DFT results

MS0 gives Rb2PdP2 in Cmcm, no. 63 (remark: doubtful: it includes the strain energy of another functional's geometry) a formation energy of -0.57 eV per atom.

PET-OMAD-S (machine-learned potential) gives Ca6HfSe5S3 in Fmm2, no. 42 a formation energy of -1.97 eV per atom.